Compound, Symmetry, Functional, Remark, Result
InSbSSe2, P3m1, rev-vdW-DF2, without LO-TO splitting, top zone-centre optical mode 218 cm⁻¹
SrLi2Ag, "Cmcm, #63", SOGGA, doubtful, DOS within ~0.2 eV of EF 0.482 states/eV per atom
Au7Al, "I4/mmm, #139", PBEsol, -, DOS within ~0.2 eV of EF 0.284 states/eV per atom
In3AlN3As, "P3m1, #156", RPA@r²SCAN, -, heat of formation -0.17 eV per atom